Computed values

With rev-vdW-DF2, we obtain for the band of the N-C stretch of CH3 bonded to N (mixed with the C-C stretch of CH3 bonded to C; one mode per cell) at the reacting site after the step (O)2Hf(NEtMe)2* + H2O → (O)2Hf(NEtMe)(OH)* + HNEtMe (earlier: Hf(NEtMe)4 binds at O-H and loses NEtMe as HNEtMe, then the grafted group loses NEtMe as HNEtMe to another O-H) on a-SiO$_2$ with 4.1 surface OH sites per nm² (1.5 nm² cell) (remark: one small patch, and a learned potential made the glass; the product may have lower forms) an average length of the stretching bonds of 1.461 Å.